DFT results

At the PET-OMat-S (machine-learned potential) level, Al₇PAs₅Sb [No. 160] shows a c44 of 33.30 GPa, a Hill-averaged Poisson ratio of 0.258, a Vickers hardness (empirical model) of 5.646 GPa, a polycrystalline longitudinal elastic wave velocity v_l of 5.693 km/s, a transverse wave speed c_T in a polycrystalline solid of 3.251 km/s and a Debye temperature from elastic constants of 372.8 K.

According to PET-OMat-S (machine-learned potential), B4P2AsSb [P3m1] has a c44 of 98.89 GPa, a Hill-averaged Poisson ratio of 0.162, a Vickers hardness (empirical model) of 17.18 GPa, a polycrystalline longitudinal elastic wave velocity v_l of 7.920 km/s, a transverse wave speed c_T in a polycrystalline solid of 5.032 km/s and a Debye temperature from elastic constants of 684.4 K.

According to DFT (PBEsol), stannite Ag₂CdGeSe₄ [No. 121] has a c44 of 20.71 GPa, a highest Gamma-point phonon wavenumber of the calculated cell of 260.8 cm^-1, a Hill-averaged Poisson ratio of 0.379, a polycrystalline longitudinal elastic wave velocity v_l of 3.630 km/s, a transverse wave speed c_T in a polycrystalline solid of 1.603 km/s and a Debye temperature from elastic constants of 182.6 K.

At the PET-OMat-S (machine-learned potential) level, CsNaCdSe₂ [No. 119] shows a c44 of 5.31 GPa, a Hill-averaged Poisson ratio of 0.280, a polycrystalline longitudinal elastic wave velocity v_l of 2.625 km/s, a transverse wave speed c_T in a polycrystalline solid of 1.452 km/s and a Debye temperature from elastic constants of 151.4 K.